Ta-substituted hexagonal MoSi₂(101̄1) (one Mo site, 1.7 Å below the Si-terminated surface); rev-vdW-DF2; distance from the tantalum atom to its nearest molybdenum neighbor 3.21 Å